First-principles data

Task: estimate the PBEsol result for the Pb₃SeTe₂ (010) surface (space group C2/c) (20.2 Å film).
Answer: ionization energy 4.64 eV

Q: What does LDA+U give for the Ba₂F₆Ni (101̄0) surface (space group P3̄m1) (9.9 Å film)?
A: The ionization energy is 4.98 eV.

Task: estimate the r²SCAN result for the (001) surface of FeAsSe (space group P21/c) (10.8 Å film).
Answer: ionization energy 5.14 eV

Q: What does HLE17 give for the BeTe₂Zn (112̄0) surface (space group P3m1) (4.1 Å film)?
A: The ionization energy is 7.05 eV.

Task: estimate the HISS result for the scheelite O₄ScV (001) surface (10.6 Å film).
Answer: ionization energy 9.63 eV

Task: estimate the GAM result for the (11-20) surface of KZnP (space group P63/mmc) (10.1 Å film).
Answer: ionization energy 3.85 eV

Q: What does HSE06 give for the Cu₂SiTe₃ (010) surface (space group Fdd2) (18.7 Å film)?
A: The ionization energy is 5.30 eV.

Q: What does r²SCAN+rVV10 give for the CaRb₂Se₄Zn₂ (010) surface (space group C2/m) (4.1 Å film)?
A: The ionization energy is 4.59 eV.

Task: estimate the HISS result for a (11-20) film of KCuCl2 (about 10 Å thick (on the ordered crystal's own axes), with Cs for the outermost K).
Answer: ionization energy 6.62 eV

Task: estimate the r²SCAN result for the Sc₂Se₃ (010) surface (space group P2₁/m) (3.8 Å film).
Answer: ionization energy 6.33 eV

Q: What does r²SCAN give for the IMgSbSe₂ (010) surface (space group C2/m) (6.1 Å film)?
A: The ionization energy is 5.30 eV.

Q: What does r²SCAN give for the IrKS₂ (112̄0) surface (space group R3̄m) (9.3 Å film)?
A: The ionization energy is 3.58 eV.